Simulation summary

monoclinic IGZO (P2/m), Li(Zn), cation-ordered cell, M = 1 μB at charge 0, M = 0 μB at charge -1; HISS + one-dimensional multiphonon theory with HSE06 coupling (remark: from an extrapolated curve; other routes probably dominate; near or past the s-wave limit, so it only shows fast capture; such values missed their lab check badly, and real capture can be far faster); hole trapping cross-section at 300 K, direct multiphonon mechanism, trap charge -1 before capture 8.3e-15 cm²